Calculated properties

According to r2SCAN+D3(BJ), Br_{S} in ZrSSe [C2/m, #12] (1 in 12) has a substitution energy of 0.15 eV.